DFT results

Zn2Cd4SeS3Te2 (C2, monoclinic), (001) in-plane biaxial strain of -4.5%, no out-of-plane cell relaxation by Stillinger-Weber (force field) -> lowest zone-centre optic mode frequency (negative when imaginary) 79.08 cm-1